PBEsol run on NiGaSe2 (space group P-4m2, No. 115) finished: lowest optical phonon at the zone centre (negative if imaginary) = 75.66 cm⁻¹
PET-OMat-S (machine-learned potential) run on Sn4S6SeTe (space group R3m, No. 160) finished: lowest optical phonon at the zone centre (negative if imaginary) = 59.66 cm⁻¹
PET-OMat-S+D3(BJ) (machine-learned potential) run on Mg5Hg2Se3Te4 (space group R3m, No. 160) finished: lowest optical phonon at the zone centre (negative if imaginary) = 13.14 cm⁻¹
MACE-MPA-0 (machine-learned potential) run on PdAg6Au2In3 (space group P3m1) finished: lowest optical phonon at the zone centre (negative if imaginary) = 22.35 cm⁻¹
PET-OMat-S (machine-learned potential) run on SrCo2O3 (space group Cmmm, No. 65) finished: lowest optical phonon at the zone centre (negative if imaginary) = 124.0 cm⁻¹
PET-OMAD-S (machine-learned potential) run on Ta3Pd2 (space group I4/mmm) finished: lowest optical phonon at the zone centre (negative if imaginary) = 89.08 cm⁻¹
MACE-MPA-0 (machine-learned potential) run on IrNi5CuAg (space group Immm, No. 71) finished: lowest optical phonon at the zone centre (negative if imaginary) = 46.50 cm⁻¹
MACE-MPA-0 (machine-learned potential) run on ZrCr2SiC4 (space group P3m1, No. 156) finished: lowest optical phonon at the zone centre (negative if imaginary) = 71.99 cm⁻¹